With DFT-PBEsol, we obtain for Ac4Se3STe2 [Cm] (+1% uniaxial strain along [010]) (remark: without LO-TO splitting) a maximum zone-center phonon frequency (no LO-TO splitting) of 226 cm^-1.
Experimentally, unstrained Ni3Si (Pm-3m) has a band gap of 0 eV (metallic, no gap). With DFT-HSE06, we obtain for L12 trinickel silicide (applied [110]–[001] shear of +2.25%) a calculated band gap of 0.00 eV.